[HSE06] SiO2 on Si3N4, N atom (bonded to 3 Si at 1.71 to 2.06 Å; 3.2 Å from the defect's centre; 3.2 Å into the amorphous Si3N4 from the interface) at an O vacancy (charge -1; spin moment 1 μB; 0.3 Å into the amorphous Si3N4 from the interface) in a stack (remark: one small model of the interface; the carrier is trapped on other atoms nearby): intrinsic-atomic-orbital (IAO) charge of N (ground state) = -1.10 e